Simulation summary

We ran r²SCAN on r²SCAN+rVV10 geometries on niobium-doped 2H-MoS2 (P63/mmc) at a doping level of 7.7×10²⁰ atoms/cm³ (4.17% Mo-site substitution) (bulk layered structure, superlattice of neutral dopant atoms, dopant-free r2SCAN+rVV10 cell parameters) (remark: not checked against measurements) and found that its change in Fermi level penetration into the valence band caused by the spin–orbit interaction (undoped host, rigid-band model, matched hole concentration) is 0.000 eV.